Simulation summary

* PbP [Fm-3m, No. 225], 4 GPa: PBEsol bulk modulus K 87 GPa
* Sn3SiC4 [P-43m, No. 215]: LDA bulk modulus K 163 GPa